Computed values

crystal; symmetry; functional; remark; highest spin magnetic moment among all atomic sites [μ_B]
Cr4Mo8S8AsSe15; P3m1; rVV10; doubtful; 1.566